formula & case & theory & remark & result \\
\hline
bare wurtzite ZnO(10-10) & C atom (in C4H12NSi; bonded to 3 H and C; one of 2 alike) of the adsorbed product of the step SiH2(NEt2)2 → SiH2(NEt2)* + NEt2*, coverage 0.75 per nm² & r2SCAN ΔSCF on r2SCAN+rVV10 geometries & its lab check passed, but had no case like this; the product may have lower forms & BE(C 1s) relative to E_vac of the surface prior to adsorption (single-line experimental calibration) 290.35 eV \\
α-cristobalite SiO2(101) surface with 4.9 single silanol groups per nm² & C atom (in C6H18N3Zr; bonded to 2 H, N and C; one of 2 alike) of the adsorbed product of the step O-Zr(NEtMe)3* + NH3 → O-Zr(NH2)(NEtMe)2* + HNEtMe (earlier: Zr(NEtMe)4 binds at O-H and loses NEtMe as HNEtMe), coverage 0.61 per nm² & r2SCAN ΔSCF on r2SCAN+rVV10 geometries & its lab check passed, but had no case like this; the product may have lower forms & BE(C 1s) relative to E_vac of the surface prior to adsorption (single-line experimental calibration) 290.69 eV \\
amorphous HfO2 with 6.7 F per nm² & C atom (in CHO2; bonded to H and 2 O) of reacted HCOOH (split into CHO2 (on Hf) and H (on O)), coverage 0.84 per nm² & r2SCAN ΔSCF on r2SCAN+rVV10 geometries & its lab check passed, but had no case like this; one small patch, and a learned potential made the glass; the surface is metastable, as it has a lower form; other products may be lower; less sure, as electrons probably drifted into a level that the hole pulls down & BE(C 1s) relative to E_vac of the surface prior to adsorption (single-line experimental calibration) 294.14 eV \\
bare Al(111) & C atom (bonded to 3 H and C; one of 4 alike) of intact adsorbed Si(OEt)4, coverage 0.91 per nm² & r2SCAN ΔSCF on r2SCAN+rVV10 geometries & its lab check passed, but had no case like this; the hole is probably overscreened in this small cell; a charge-transfer final state, so the main line may lie higher & EB(C 1s) (EF = 0, calibrated to one experimental line) 286.47 eV \\
AlN(10-10) (clean surface) & C atom (bonded to F and 2 C, and to Al of the surface) of intact adsorbed hexafluorobutadiene, coverage 1.08 per nm² & PBEsol ΔSCF on r2SCAN+rVV10 geometries & its lab check passed, but had no case like this; at best metastable, as a reacted form is lower & BE(C 1s) relative to E_vac of the surface prior to adsorption (single-line experimental calibration) 291.45 eV \\
β-Si3N4(0001) with 6.0 NH2 and 6.0 NH per nm² & C atom (in a molecule with no bond to the surface; bonded to 3 H and C) of intact adsorbed Si(nPr)(OMe)3, coverage 0.67 per nm² & r2SCAN ΔSCF on r2SCAN+rVV10 geometries & its lab check passed, but had no case like this & BE(C 1s) relative to E_vac of the surface prior to adsorption (single-line experimental calibration) 289.37 eV \\
chlorinated α-Al2O3(0001), with 5.1 terminal Cl and 5.1 bridging OH per nm² & C atom (in C9H24HfN3; bonded to 3 H and C; one of 3 alike) of the adsorbed product of the step O-H* + Hf(NEtMe)4 → O-Hf(NEtMe)3* + HNEtMe, coverage 0.73 per nm² & HSE06 ΔSCF on r2SCAN+rVV10 geometries & its lab check passed, but had no case like this; the product may have lower forms & BE(C 1s) relative to E_vac of the surface prior to adsorption (single-line experimental calibration) 291.27 eV \\
adsorbate-free W (110) facet & C atom (in C2H5; bonded to 3 H and C, and to W of the surface; one of 2 alike) of the adsorbed product of the step ZnEt* → Zn* + Et* (earlier: ZnEt2 dissociates at its bond to Et), coverage 0.88 per nm² & RPBE ΔSCF on r2SCAN+rVV10 geometries & its lab check passed, but had no case like this; the product may have lower forms & EB(C 1s) (EF = 0, calibrated to one experimental line) 285.12 eV \\